Calculated properties

r2SCAN predicts that TiGeSi in C2/c (anion: Ge) has an energy of hydrolysis to GeH4 of -1.40 eV per H₂O.